According to DFT-r2SCAN, Co1 Fe2 Ga3 Zr3 [P-6, No. 174] has an enthalpy of formation of -0.3 eV per atom. At the DFT-r2SCAN level, Y4Al2O9 [P21/c] shows an enthalpy of formation of -3.7 eV per atom.